Computed values

LaY₅Nb₂O₁₄ (C2/m, no. 12) was studied in PBEsol, where its mean distance from La to its 4 nearest neighbours equals 2.429 Å and its mean distance from Y to its 4 nearest neighbours equals 2.258 Å.